First-principles data

DFT-r2SCAN gives cubic CuCdCr<sub>4</sub>Se<sub>8</sub> (F-43m) an avg. Bader vol. (Cu) of 15.8 Å3, an avg. Bader vol. (Cd) of 20.7 Å3, an avg. Bader vol. (Cr) of 10.8 Å3 and an avg. Bader vol. (Se) of 27.3 Å3. DFT-r2SCAN gives tetragonal MoNi<sub>14</sub>Al (P4/mmm) an avg. Bader vol. (Mo) of 12.6 Å3, an avg. Bader vol. (Ni) of 11.2 Å3 and an avg. Bader vol. (Al) of 4.9 Å3. r²SCAN+U gives orthorhombic PuHfO<sub>3</sub> (Pnma) an avg. Bader vol. (Pu) of 19.9 Å3, an avg. Bader vol. (Hf) of 9.9 Å3 and an avg. Bader vol. (O) of 12.7 Å3. DFT-r2SCAN predicts that CaGaSn (P63/mmc) has an avg. Bader vol. (Ca) of 15.1 Å3, an avg. Bader vol. (Ga) of 23.6 Å3 and an avg. Bader vol. (Sn) of 38.0 Å3. r²SCAN+rVV10 gives orthorhombic KPuTeCl<sub>2</sub> (Cmcm) an avg. Bader vol. (K) of 21.1 Å3, an avg. Bader vol. (Pu) of 22.1 Å3, an avg. Bader vol. (Te) of 47.1 Å3 and an avg. Bader vol. (Cl) of 34.3 Å3. DFT-r2SCAN predicts that La6AlSi2 (Immm) has an avg. Bader vol. (La) of 29.8 Å3, an avg. Bader vol. (Al) of 40.2 Å3 and an avg. Bader vol. (Si) of 28.8 Å3. r²SCAN+rVV10 predicts that monoclinic TlAgGeBr<sub>4</sub> (P2<sub>1</sub>/m) has an avg. Bader vol. (Tl) of 31.4 Å3, an avg. Bader vol. (Ag) of 21.7 Å3, an avg. Bader vol. (Ge) of 20.3 Å3 and an avg. Bader vol. (Br) of 33.8 Å3. DFT-r2SCAN gives BaLaPt10 (Pmmm) an avg. Bader vol. (Ba) of 22.3 Å3, an avg. Bader vol. (La) of 20.0 Å3 and an avg. Bader vol. (Pt) of 18.6 Å3. r²SCAN+rVV10 gives orthorhombic SiSe<sub>2</sub> an avg. Bader vol. (Si) of 8.3 Å3 and an avg. Bader vol. (Se) of 37.8 Å3. r²SCAN+rVV10 gives monoclinic C<sub>6</sub>H<sub>16</sub>Cl<sub>2</sub>N<sub>2</sub>O<sub>3</sub> (P2<sub>1</sub>) an avg. Bader vol. (C) of 6.8 Å3, an avg. Bader vol. (H) of 4.1 Å3, an avg. Bader vol. (O) of 15.5 Å3, an avg. Bader vol. (N) of 11.6 Å3 and an avg. Bader vol. (Cl) of 33.9 Å3. DFT-r2SCAN predicts that tetragonal BaAgSF (P4/nmm) has an avg. Bader vol. (Ag) of 19.1 Å3, an avg. Bader vol. (Ba) of 24.2 Å3, an avg. Bader vol. (S) of 26.4 Å3 and an avg. Bader vol. (F) of 14.7 Å3. DFT-r2SCAN predicts that CaHf3N4 (P63/mmc) has an avg. Bader vol. (Ca) of 11.8 Å3, an avg. Bader vol. (Hf) of 11.0 Å3 and an avg. Bader vol. (N) of 13.3 Å3. DFT-r2SCAN gives orthorhombic HoMnGe (Pnma) an avg. Bader vol. (Ho) of 17.0 Å3, an avg. Bader vol. (Mn) of 16.2 Å3 and an avg. Bader vol. (Ge) of 25.3 Å3. DFT-r2SCAN predicts that rhombohedral Cr<sub>2</sub>C (R-3m) has an avg. Bader vol. (Cr) of 11.3 Å3 and an avg. Bader vol. (C) of 10.3 Å3. r²SCAN+rVV10 predicts that rhombohedral TlPb<sub>2</sub>InBr<sub>6</sub> (R3) has an avg. Bader vol. (Tl) of 35.6 Å3, an avg. Bader vol. (Pb) of 26.2 Å3, an avg. Bader vol. (In) of 35.4 Å3 and an avg. Bader vol. (Br) of 40.4 Å3. DFT-r2SCAN predicts that tetragonal La<sub>5</sub>Cu<sub>4</sub>Ag (P4/mmm) has an avg. Bader vol. (La) of 24.2 Å3, an avg. Bader vol. (Cu) of 24.6 Å3 and an avg. Bader vol. (Ag) of 29.4 Å3. r²SCAN+rVV10 gives triclinic Au<sub>2</sub>Sb<sub>3</sub>Xe<sub>2</sub>F<sub>19</sub> (P-1) an avg. Bader vol. (Au) of 19.2 Å3, an avg. Bader vol. (Sb) of 8.2 Å3, an avg. Bader vol. (Xe) of 39.5 Å3 and an avg. Bader vol. (F) of 15.4 Å3. DFT-r2SCAN gives tetragonal Nb<sub>5</sub>VRu<sub>4</sub> (P4/mmm) an avg. Bader vol. (Nb) of 14.2 Å3, an avg. Bader vol. (V) of 12.3 Å3 and an avg. Bader vol. (Ru) of 18.5 Å3. DFT-r2SCAN predicts that orthorhombic V<sub>6</sub>MnRu<sub>5</sub> (Immm) has an avg. Bader vol. (V) of 9.6 Å3, an avg. Bader vol. (Mn) of 13.2 Å3 and an avg. Bader vol. (Ru) of 17.8 Å3. DFT-r2SCAN gives orthorhombic CaRhAs<sub>2</sub> (Pnma) an avg. Bader vol. (Ca) of 13.6 Å3, an avg. Bader vol. (Rh) of 17.8 Å3 and an avg. Bader vol. (As) of 24.8 Å3. DFT-r2SCAN gives SrZn2Si2 (I4/mmm) an avg. Bader vol. (Sr) of 18.0 Å3, an avg. Bader vol. (Zn) of 16.2 Å3 and an avg. Bader vol. (Si) of 22.3 Å3. r²SCAN+rVV10 gives monoclinic Sn<sub>2</sub>NbCl<sub>8</sub> (C2/m) an avg. Bader vol. (Sn) of 23.0 Å3, an avg. Bader vol. (Nb) of 12.2 Å3 and an avg. Bader vol. (Cl) of 30.4 Å3. r²SCAN+rVV10 predicts that C6H6I2N2O (P-1) has an avg. Bader vol. (C) of 9.2 Å3, an avg. Bader vol. (H) of 4.9 Å3, an avg. Bader vol. (O) of 17.6 Å3, an avg. Bader vol. (N) of 14.8 Å3 and an avg. Bader vol. (I) of 44.3 Å3. DFT-r2SCAN gives monoclinic Pb<sub>8</sub>Zr<sub>5</sub>Ti<sub>3</sub>O<sub>24</sub> (Pm) an avg. Bader vol. (Pb) of 20.8 Å3, an avg. Bader vol. (Zr) of 10.1 Å3, an avg. Bader vol. (Ti) of 7.2 Å3 and an avg. Bader vol. (O) of 13.3 Å3.